DFT results

monoclinic Ra₃La₄O₉ (No. 9) / r2SCAN / rigidity modulus 31 GPa / Young's modulus 79 GPa
ScHfSn (P4/nmm) / LDA / rigidity modulus 37 GPa / Young's modulus 98 GPa
kesterite AgCuZnSnSe₄ / r2SCAN / rigidity modulus 21 GPa / Young's modulus 55 GPa
tetragonal LiZnAsO₄ (No. 82) / r²SCAN+rVV10 / rigidity modulus 22 GPa / Young's modulus 59 GPa
triclinic Ca₁₆NiSi₇O₃₂ (No. 1) / r2SCAN / rigidity modulus 54 GPa / Young's modulus 139 GPa
monoclinic CsAgS₃ (No. 15) / r²SCAN+rVV10 / rigidity modulus 9 GPa / Young's modulus 23 GPa
CaW15Rh48 (Fmm2) / PBEsol / rigidity modulus 154 GPa / Young's modulus 396 GPa
pyrite-type GeN2 (Pa-3) / r²SCAN+rVV10 / rigidity modulus 254 GPa / Young's modulus 585 GPa
monoclinic Sr₃Ga₂P₄ (No. 15) / r²SCAN+rVV10 / rigidity modulus 33 GPa / Young's modulus 82 GPa
tetragonal Ba₂MnZn₂As₂O₂ (No. 139) / r2SCAN / rigidity modulus 43 GPa / Young's modulus 107 GPa
orthorhombic LaIr (No. 63) / r2SCAN / rigidity modulus 23 GPa / Young's modulus 65 GPa
Co7Ni2 (P-31m) / r2SCAN / rigidity modulus 100 GPa / Young's modulus 260 GPa
monoclinic Sc₈OsV₇O₃₂ (No. 5) / r2SCAN / rigidity modulus 54 GPa / Young's modulus 146 GPa
tetragonal ordered PdSe₀.₅S₀.₅ (No. 115) / r2SCAN / rigidity modulus 17 GPa / Young's modulus 48 GPa
α-CaAlF₅ / r2SCAN / rigidity modulus 40 GPa / Young's modulus 105 GPa
rhombohedral VZn₆ (No. 148) / r²SCAN+rVV10 / rigidity modulus 41 GPa / Young's modulus 108 GPa